With DFT (r2SCAN), we obtain for Cs2PbCl2At2 in I4/mmm (uniaxial strain ε = +2% along [110]) a lattice parameter a of 5.763 Å, a lattice parameter c of 19.43 Å, a calculated density of 4.961 g cm⁻³, a mean nearest-neighbour (NN) spacing of 3.254 Å, a distance from astatine to the closest atom in its first coordination shell of 3.285 Å and a maximum distance from At to its first-shell neighbors of 3.285 Å.
With DFT (r2SCAN), we obtain for zinc-blende CdTe in F-43m (+1% uniaxial strain along [111]) a lattice parameter a of 6.568 Å, a calculated density of 5.628 g cm⁻³, a mean nearest-neighbour (NN) spacing of 2.842 Å, a distance from cadmium to the closest atom in its first coordination shell of 2.842 Å, a maximum distance from Cd to its first-shell neighbors of 2.849 Å and an average transverse strain of -0.288 %. When unstrained CdTe (cubic, F-43m) is measured, the density is 5.86 g/cm³. When unstrained CdTe (sphalerite, F-43m) is measured, a = 6.477 Å (298 K).
Calculations on ZnAlBiTe in Cm with DFT (r2SCAN) yield a lattice parameter a of 7.656 Å, a lattice parameter b of 4.420 Å, a lattice parameter c of 7.636 Å, a calculated density of 5.849 g cm⁻³, a mean nearest-neighbour (NN) spacing of 2.685 Å and a mean nearest-neighbour (NN) distance of zinc for a coordination number of 4 of 2.703 Å.
With DFT (r2SCAN), we obtain for In3AlAs2Sb2 in Pmm2 (+1% uniaxial strain along [010]) a lattice parameter a of 4.395 Å, a lattice parameter b of 4.462 Å, a lattice parameter c of 12.37 Å, a calculated density of 5.235 g cm⁻³, a mean nearest-neighbour (NN) spacing of 2.669 Å and a distance from antimony to the closest atom in its first coordination shell of 2.677 Å.